First-principles data

We ran HSE06 hybrid DFT on the (001) surface of SrVHTeO6 (P21/c) (ending in H over O (out of TeO), O, O, Te (out of TeO) and VO, from the bulk band edges) and found that its electron affinity (EA) is 3.08 eV.
When a (001)-oriented orthorhombic Lu2O4Sr surface (Pnma) (terminated by O over O and Sr, from the bulk band edges) is calculated with r2SCAN meta-GGA, the electron affinity (EA) is 1.27 eV.
When the (230) surface of LaMg2NbN4 (Pmn21) (ending in half a plane of La2Mg4Nb2N6 over N, from the bulk band edges) is calculated with HSE06 hybrid DFT, the ionization potential (IP) is 3.70 eV.
When a vacancy on the F sublattice (V_F) in tetragonal BaFPZn (P4/nmm) (in the growth that favours it most) is calculated with r2SCAN with HSE06 band edges, the midgap formation energy is -0.04 eV.
When a neutral vacancy on the Mn sublattice (V_Mn) in orthorhombic Ge8Mn11 (Pnma) (site 4c at 0.37 0.25 0.49, Mn-rich) is calculated with r2SCAN meta-GGA, the E_form is 0.89 eV.
When a (001)-oriented B-Nb2O5 surface (terminated by O over O, from the bulk band edges) is calculated with HSE06 hybrid DFT, the ionization potential (IP) is 8.92 eV. When Nb2O5 (phase not stated) is measured, the ionisation energy is 7.79 eV.
When a (101)-oriented tetragonal AgIn3Sb2Te2 surface (P-4m2) (terminated by In over Sb and Ag) is calculated with r2SCAN+rVV10, the work function Φ is 4.13 eV.
When a (110)-oriented tetragonal BaGe2Ni2 surface (I4/mmm) (terminated by half a layer of BaGe2 over 2 Ni) is calculated with r2SCAN meta-GGA, the isotropic part of the surface stress tensor (positive for tension) is 0.4 N/m.
When orthorhombic CuMgO4V (Cmcm) is calculated with r2SCAN meta-GGA, the first-neighbor distance r(V–O) is 1.70 Å, the first-neighbor distance r(Cu–O) is 1.93 Å and the first-neighbor distance r(Mg–O) is 2.09 Å.
When a neutral vacancy on the Ba sublattice (V_Ba) in orthorhombic BaLa2O4 (Pnma) (Ba-rich) is calculated with r2SCAN meta-GGA, the ΔM_tot is 0.0 μ_B.
We ran r2SCAN with HSE06 band edges on a Hf antisite on the Ca site (Hf_Ca) in monoclinic CaHf4O12Sr3 (Pm) (in the growth that favours it most) and found that its formation energy E_f of the defect with charge +2 for a Fermi level at the top of the valence band is -7.65 eV, its formation energy E_f of the defect with charge +1 for a Fermi level at the top of the valence band is -2.46 eV, its formation energy E_f of the defect with charge 0 for a Fermi level at the top of the valence band is 3.05 eV, its formation energy E_f of the defect with charge -1 for a Fermi level at the top of the valence band is 8.66 eV, its formation energy E_f of the defect with charge -2 for a Fermi level at the top of the valence band is 14.48 eV and its formation energy E_f of the defect with charge -3 for a Fermi level at the top of the valence band is 20.54 eV.
When the vacancy–O complex (V_Si–O_i) in zinc-blende Si0.5Ge0.5 (an ordered alloy) is calculated with HSE06 hybrid DFT (remark: v_Si–O_i(-1) can rearrange into a lower defect), the association energy for V_Si[-] + O_i[0] → (V_Si-O_i)[-] (positive means attraction) is 1.06 eV.
When Te substituting for Sb (Te_Sb) in tetragonal Ba4Sb4Ti (P42/nmc) (in the growth that favours it most) is calculated with r2SCAN+rVV10 with HSE06 band edges, the midgap formation energy is 0.67 eV.
When a vacancy on the N sublattice (V_N) in orthorhombic AlGa2N3 (Imm2) (site 4d at 0 0.16 0.76) is calculated with r2SCAN with HSE06 band edges, the zero-phonon line energy E_ZPL for capture of a hole by the defect with charge 0 is 3.17 eV, the E_rel (h⁺ capture at q = 0) is 0.69 eV, the mean phonon energy of the q → q + 1 hole-capture transition with q = 0 is 54 meV, the lower limit of the Huang-Rhys parameter for hole capture at q = 0 is 12.7, the classical barrier for nonradiative hole capture in charge state 0 is 2.25 eV and the luminescence band maximum for radiative capture of a hole by the defect with charge 0 is 2.49 eV.
We ran r2SCAN+rVV10 with HSE06 band edges on interstitial Bi in AcBi3S6 (P21/m) (in the growth that favours it most) and found that its formation energy E_f of the defect with charge +3 for a Fermi level at the top of the valence band is -2.82 eV.
When the Ga–vacancy complex (Ga_Si–V_Si) in 4H-CSi (P63mc) is calculated with HSE06 hybrid DFT (remark: Ga_Si–v_Si can rearrange into a lower defect), the (2-/3-) level relative to the valence band maximum is 2.68 eV and the (2-/3-) level's depth below the conduction band minimum is 0.46 eV.
We ran HSE06 hybrid DFT on the B–Si complex (B_Si–Si_N) in β-N4Si3 (remark: B_Si–Si_N(-2) can rearrange into a lower defect; B_Si–Si_N can rearrange into a lower defect; shallow levels aren't counted) and found that its lowest charge at which the defect is stable is -2 e.
When a neutral vacancy on the Sc sublattice (V_Sc) in monoclinic GeSc2Te4 (C2/m) (Sc-rich) is calculated with r2SCAN+rVV10, the formation energy before relaxation is 5.19 eV.
We ran r2SCAN with HSE06 band edges on a vacancy on the O sublattice (V_O) in cubic HfOS (P213) (in the growth that favours it most) (remark: further charges may be stable) and found that its midgap formation energy is 0.89 eV.
When a neutral vacancy on the N sublattice (V_N) in rhombohedral Hf12N7Zr (R-3) (site 18f at 0.05 0.87 0.83, N-rich) is calculated with r2SCAN meta-GGA, the E_form is 3.73 eV.
We ran DD-RSH-CAM on Al substituting for Zn (Al_Zn) in tetragonal BeTe4Zn3 (I-42m) (site 4d at 0 0.5 0.25) and found that its (+/-) level relative to the valence band maximum is 2.48 eV, its (+/-) level's depth below the conduction band minimum is 0.66 eV, its (-/3-) level relative to the valence band maximum is 3.09 eV and its (-/3-) level's depth below the conduction band minimum is 0.06 eV.
We ran r2SCAN meta-GGA on a (010)-oriented monoclinic Ca2MgMoO6 surface (P21/c) (terminated by O over O) and found that its change in distance of the outermost O atoms from the slab midplane on relaxation is -0.09 Å.
When the O–Se exchange defect in monoclinic Nb2O13Se4 (Pc) (charge: 0) is calculated with r2SCAN meta-GGA (remark: ends as another defect, in which an exchanged atom lies far from the site that it was given), the site-exchange energy for two neighboring atoms is 3.64 eV.
When a (001)-oriented monoclinic N6ScZr5 surface (C2/m) (terminated by half a layer of ScZr2 over 3 N) is calculated with r2SCAN meta-GGA, the isotropic part of the surface stress tensor (positive for tension) is 0.2 N/m.